Computed values

When K2Ga2As3 (P21/c) (+1.5% uniaxial strain along [100]) is calculated with DD-PBE0, the calculated min. direct gap is 1.637 eV.

When Sc2SnGeO5 (P3m1) is calculated with r²SCAN+rVV10, the calculated min. direct gap is 0.160 eV.

When ordered Ge0.4Si0.6 (Imma) is calculated with LDA, the calculated min. direct gap is 0.334 eV.

When Li4Sr4Bi3Sb (I4mm) is calculated with PBEsol, the calculated min. direct gap is 0.616 eV.